{"compound": "BiTlMg", "space_group": "Cmcm", "method": "r²SCAN+rVV10", "magnetic moment [μB per atom]": 0.00}
{"compound": "MgNi8", "space_group": "P4/mmm", "method": "r2SCAN", "ρ [g/cc]": 8.26, "decomposition energy (negative if stable) [meV per atom]": 49, "cohesive energy Ec [eV/atom]": 4.33, "density of states at the Fermi energy [per eV per atom]": 0.92}